- dimerized Si(100) (2×1) with a single F chemisorbed on every dimer atom, one impact of a neutral 25 eV Cl atom, perpendicular incidence, path 1.31 Å from one Si lying 2.5 Å below the top and 0.63 Å from a second Si lying 3.9 Å below the top, slab temperature 0 K: PBEsol on r2SCAN geometries (remark: not checked against measurements; not converged with the k-mesh; one trajectory, not a mean) long-term energy change, relaxed Cl-bearing slab and sputtered species at rest, relative to the intact slab plus the free Cl projectile 2.01 eV